{"formula": "trigonal Al₃Se₂S", "sg": "P3m1, trigonal", "xc": "PET-OMat-S+D3(BJ) (machine-learned potential)", "bulk modulus [GPa]": 31}
{"formula": "CSe2", "sg": "Cmce", "case": "at 4 GPa", "xc": "r2SCAN+D3(BJ)", "bulk modulus [GPa]": 27}
{"formula": "PtAg2Sn4", "sg": "C2/m", "xc": "PET-OMat-S (machine-learned potential)", "bulk modulus [GPa]": 66}
{"formula": "tetragonal Ni₉GeSb₂", "sg": "P4/mmm, tetragonal", "xc": "PET-OMat-S (machine-learned potential)", "bulk modulus [GPa]": 175}